{"compound": "pristine Co(0001)", "system": "reaction CoCp(CO)2 → Co(CO)2* + C5H5* (CoCp(CO)2 = dicarbonyl(cyclopentadienyl)cobalt) at a full inhibitor layer of acetylacetone (enol) (bound by Hacac → C5H7O2* + ½ H2; 2.7 per nm²), 1.47 nm² slab cell, gas phase at 10 Pa", "method": "transition-state theory on optB88-vdW//r²SCAN+rVV10", "remark": "not checked against measurements; a higher saddle may lie on the way; an unconfirmed saddle; the inhibitors move aside, over an unknown barrier; the product can fall back, so it assumes a further step that takes 1 s; with estimated vibrations", "log10 of the net rate per site in s⁻¹, ignoring competing reactions (150 °C)": -23.5, "log10 of the net rate per site in s⁻¹, ignoring competing reactions (250 °C)": -19.3, "log10 of the net rate per site in s⁻¹, ignoring competing reactions (350 °C)": -16.5}